Q: What does r2SCAN+U give for BaMn(CO3)F2 (P63/m, no. 176)?
A: The average self-force constant of Ba is 76 N/m, the average self-force constant of Mn is 166 N/m, the average self-force constant of C is 921 N/m, the average self-force constant of O is 397 N/m and the average self-force constant of F is 69 N/m.

Q: What does r2SCAN meta-GGA give for SbO2 (Pna21, no. 33)?
A: The average self-force constant of Sb is 394 N/m and the average self-force constant of O is 223 N/m.